First-principles data

Task: estimate the HSE06+SOC result for holes in HfAg2TeO6 (R3).
Answer: S (300 K, doping 1e+18 cm⁻³) 779 μV K⁻¹, S (300 K, doping 1e+19 cm⁻³) 580 μV K⁻¹, S (300 K, doping 1e+20 cm⁻³) 382 μV K⁻¹ and S (300 K, doping 1e+21 cm⁻³) 188 μV K⁻¹

Task: estimate the r2SCAN+SOC result for n-type carriers in InScLa2O6 (P2_1/c).
Answer: S (300 K, doping 1e+18 cm⁻³) -620 μV K⁻¹, S (300 K, doping 1e+19 cm⁻³) -424 μV K⁻¹, S (300 K, doping 1e+20 cm⁻³) -242 μV K⁻¹ and S (300 K, doping 1e+21 cm⁻³) -113 μV K⁻¹

Q: What does r2SCAN+SOC give for n-type carriers in AlAgS2 (P3m1)?
A: The S (300 K, doping 1e+18 cm⁻³) is -409 μV K⁻¹, the S (300 K, doping 1e+19 cm⁻³) is -253 μV K⁻¹, the S (300 K, doping 1e+20 cm⁻³) is -155 μV K⁻¹ and the S (300 K, doping 1e+21 cm⁻³) is -47 μV K⁻¹.

Task: estimate the HSE06+SOC result for n-type carriers in wolframite-type VInO4.
Answer: S (300 K, doping 1e+18 cm⁻³) -652 μV K⁻¹, S (300 K, doping 1e+19 cm⁻³) -453 μV K⁻¹, S (300 K, doping 1e+20 cm⁻³) -258 μV K⁻¹ and S (300 K, doping 1e+21 cm⁻³) -89 μV K⁻¹

Task: estimate the HSE06+SOC result for holes in GaZn3YBaO7 (P6_3mc).
Answer: S (300 K, doping 1e+18 cm⁻³) 746 μV K⁻¹, S (300 K, doping 1e+19 cm⁻³) 547 μV K⁻¹, S (300 K, doping 1e+20 cm⁻³) 349 μV K⁻¹ and S (300 K, doping 1e+21 cm⁻³) 150 μV K⁻¹

Q: What does HSE06+SOC give for n-type carriers in Te2SO7 (Pmn2_1)?
A: The S (300 K, doping 1e+18 cm⁻³) is -589 μV K⁻¹, the S (300 K, doping 1e+19 cm⁻³) is -392 μV K⁻¹, the S (300 K, doping 1e+20 cm⁻³) is -210 μV K⁻¹ and the S (300 K, doping 1e+21 cm⁻³) is -85 μV K⁻¹.

Q: What does r2SCAN+SOC give for holes in AlGeTe3 (P-31m) (remark: The undoped crystal's own electrons and holes change the coefficient by 10 μV/K or more up to 10¹⁸ per cm³ at 900 K, and the second set's often at heavier doping and lower temperature too. Those values hang on the gap, and on giving electrons and holes the same relaxation time. r2SCAN usually makes a gap too narrow. HSE06 gives these bands a gap of 1.39 eV)?
A: The S (300 K, doping 1e+18 cm⁻³) is 421 μV K⁻¹, the S (300 K, doping 1e+19 cm⁻³) is 235 μV K⁻¹, the S (300 K, doping 1e+20 cm⁻³) is 116 μV K⁻¹ and the S (300 K, doping 1e+21 cm⁻³) is 77 μV K⁻¹.

Task: estimate the HSE06+SOC result for n-type carriers in PtZnBa3O6 (R-3c) (remark: The electrons are so heavy that they may hop rather than move in bands, which the calculation assumes).
Answer: S (300 K, doping 1e+18 cm⁻³) -748 μV K⁻¹, S (300 K, doping 1e+19 cm⁻³) -550 μV K⁻¹, S (300 K, doping 1e+20 cm⁻³) -354 μV K⁻¹ and S (300 K, doping 1e+21 cm⁻³) -171 μV K⁻¹

Task: estimate the r2SCAN+SOC result for n-type carriers in CdCuAgSiTe4 (I-4) (remark: The undoped crystal's own electrons and holes change the coefficient by 10 μV/K or more up to 10¹⁸ per cm³ at 900 K, and the second set's often at heavier doping and lower temperature too. Those values hang on the gap, and on giving electrons and holes the same relaxation time. r2SCAN usually makes a gap too narrow. HSE06 gives these bands a gap of 0.96 eV).
Answer: S (300 K, doping 1e+18 cm⁻³) -221 μV K⁻¹, S (300 K, doping 1e+19 cm⁻³) -130 μV K⁻¹ and S (300 K, doping 1e+20 cm⁻³) -62 μV K⁻¹

Task: estimate the HSE06+SOC result for holes in cubic BaSi2.
Answer: S (300 K, doping 1e+18 cm⁻³) 452 μV K⁻¹, S (300 K, doping 1e+19 cm⁻³) 261 μV K⁻¹, S (300 K, doping 1e+20 cm⁻³) 107 μV K⁻¹ and S (300 K, doping 1e+21 cm⁻³) 19 μV K⁻¹

Q: What does HSE06+SOC give for n-type carriers in NbSbF10 (P-1) (remark: The electrons are so heavy that they may hop rather than move in bands, which the calculation assumes)?
A: The S (300 K, doping 1e+18 cm⁻³) is -759 μV K⁻¹, the S (300 K, doping 1e+19 cm⁻³) is -561 μV K⁻¹, the S (300 K, doping 1e+20 cm⁻³) is -363 μV K⁻¹ and the S (300 K, doping 1e+21 cm⁻³) is -165 μV K⁻¹.

Task: estimate the r2SCAN+SOC result for holes in BiMgO(AsO4) (P-1).
Answer: S (300 K, doping 1e+18 cm⁻³) 637 μV K⁻¹, S (300 K, doping 1e+19 cm⁻³) 439 μV K⁻¹, S (300 K, doping 1e+20 cm⁻³) 247 μV K⁻¹ and S (300 K, doping 1e+21 cm⁻³) 92 μV K⁻¹

Task: estimate the HSE06+SOC result for electrons in TlAgV2O6 (C2/c) (remark: The electrons are so heavy that they may hop rather than move in bands, which the calculation assumes).
Answer: S (300 K, doping 1e+18 cm⁻³) -780 μV K⁻¹, S (300 K, doping 1e+19 cm⁻³) -581 μV K⁻¹, S (300 K, doping 1e+20 cm⁻³) -383 μV K⁻¹ and S (300 K, doping 1e+21 cm⁻³) -181 μV K⁻¹

Task: estimate the r2SCAN+SOC result for electrons in Na2AgSb (Cmcm) (remark: The undoped crystal's own electrons and holes change the coefficient by 10 μV/K or more up to 10¹⁸ per cm³ at 900 K, and the second set's often at heavier doping and lower temperature too. Those values hang on the gap, and on giving electrons and holes the same relaxation time. r2SCAN usually makes a gap too narrow. HSE06 gives these bands a gap of 0.99 eV).
Answer: S (300 K, doping 1e+18 cm⁻³) -427 μV K⁻¹, S (300 K, doping 1e+19 cm⁻³) -242 μV K⁻¹, S (300 K, doping 1e+20 cm⁻³) -107 μV K⁻¹ and S (300 K, doping 1e+21 cm⁻³) -30 μV K⁻¹

Q: What does r2SCAN+SOC give for n-type carriers in BaSiP2O8 (C2/m)?
A: The S (300 K, doping 1e+18 cm⁻³) is -412 μV K⁻¹, the S (300 K, doping 1e+19 cm⁻³) is -221 μV K⁻¹ and the S (300 K, doping 1e+20 cm⁻³) is -73 μV K⁻¹.

Q: What does r2SCAN+SOC give for holes in hexagonal WO3 (P6_3/mcm)?
A: The S (300 K, doping 1e+18 cm⁻³) is 722 μV K⁻¹, the S (300 K, doping 1e+19 cm⁻³) is 523 μV K⁻¹, the S (300 K, doping 1e+20 cm⁻³) is 325 μV K⁻¹ and the S (300 K, doping 1e+21 cm⁻³) is 132 μV K⁻¹.